DFT results

| crystal | symmetry | case | theory | distance from the Mn atom to its nearest neighbour, P (charge +1) [Å] | displacement of the Mn atom from the lattice site (charge +1) [Å] | distance from the Mn atom to its nearest neighbour, P (charge 0) [Å] | displacement of the Mn atom from the lattice site (charge 0) [Å] | distance from the Mn atom to its nearest neighbour, P (charge -1) [Å] | displacement of the Mn atom from the lattice site (charge -1) [Å] |
|---|---|---|---|---|---|---|---|---|---|
| ordered In0.5Al0.5P | #115 | Mn atom occupying an Al lattice site | DFT (r2SCAN) | 2.34 | 0.08 | 2.38 | 0.02 | 2.43 | 0.01 |